- V0.75Rh0.25O2 (Pmma), random alloy: hybrid DFT (HSE06) (remark: The cell didn't keep the structure that is given, since the atoms of one kind of site moved 0.17 Å together, so its values are those of a distorted form) calculated E_g 0.8 eV